Simulation summary

At the DFT-PBE level, a freestanding sheet of HfZrSeSO4 (remark: doubtful: the cell and its end members may not have kept one structure) shows an energy of mixing from HfZrSeS5 and HfZrSeO5 as such sheets of -130.8 meV/atom. According to PBE+D3, a freestanding sheet of rhombohedral InGaS2 (space group R3m) (1 layer) (remark: doubtful: it includes the strain energy of another functional's geometry) has a formation energy of -0.59 eV/atom. At the HSE06@PBE level, a sheet of ZrMo2O8 shows a theoretical widest gap near the Fermi level of 5.020 eV and a theoretical gap between filled and empty levels of 5.020 eV. At the DFT-PBE level, a (100)-oriented monoclinic Ga6P3Sb2As surface (space group C2) (18.4 Å film) shows a surface energy of 0.49 J/m2. At the DFT-PBEsol level, the (110) surface of rock-salt ZrN (space group Fm-3m) (6.5 Å film) (remark: doubtful: it includes the strain energy of another functional's geometry) shows a surface energy of 2.92 J/m2. At the DFT-PBEsol level, a (10-10)-oriented hexagonal PtPdSi surface (space group P-62m) (5.6 Å film) shows a surface energy of 1.90 J/m2. At the DFT (LDA) level, a (100) slab of WMoSi4 (about 8 Å thick ({001} on the underlying tetragonal axes), with Ge for the outermost Si) shows a work function of 4.69 eV. According to DFT-PBEsol, a neutral Te-on-Pt antisite defect in trigonal PtSeTe (space group P3m1) (27-atom cell, from the pure elements) (remark: doubtful) has a formation energy of 1.75 eV. At the DFT (LDA) level, hexagonal WVSe2Te2 (space group P-6m2) shows a density of states within about 0.4 eV of the Fermi level of 0.398 states/eV per atom, a spin polarisation near the Fermi level of -16.85 % and a largest spin moment on one atom of 0.790 μB. According to DFT-PBEsol, O incorporated on the N sublattice (next to 2 Hf and 4 Zr) in tetragonal HfZrN2 (space group P4/mmm) (under +1% of biaxial strain in the (001) plane, 1 in 16) has a lattice constant a of 3.232 Å, a lattice constant c of 4.514 Å, a mean distance from the doped site to its 6 nearest neighbours of 2.366 Å and a change in volume per atom of 0.154 %. At the RPBE level, a neutral interstitial H atom in fcc Pt (27-atom cell, from the pure elements) (remark: doubtful: it includes the strain energy of another functional's geometry) shows a formation energy of 0.77 eV. At the DFT-PBE level, a (001)-oriented rock-salt PbTe surface (9.8 Å film) shows an ionization potential of 4.59 eV. As measured, PbTe (Fm-3m) has an ionisation energy of 5 eV (photoemission threshold).